formula & case & method & remark & defect-induced N 1s core-level binding-energy shift without final-state effects, for an individual atom 3.1 Å from the defect centre [eV] & defect-induced Al 2p core-level binding-energy shift without final-state effects, for an individual atom 3.5 Å from the defect centre [eV] & defect-induced Ta 4f core-level binding-energy shift without final-state effects, for an individual atom 3.5 Å from the defect centre [eV] \\
\hline
amorphous Al2O3 film with TaN(001) top and bottom electrodes and 4.8 × 10¹⁴ cm⁻² of extra oxygen & interstitial O (2.0 Å into the amorphous Al2O3 from the electrode's outer plane; nearest its centre are O at 0.0 Å, Ta at 1.8 Å and Al at 1.9 Å) in a stack & PBEsol on r2SCAN geometries & atoms' shifts narrowly missed their lab check; one small model of the interface; the stack has a lower, rebuilt form; includes a wider rearrangement of the stack; atoms move off their sites & 0.13 & -0.46 & 0.07 \\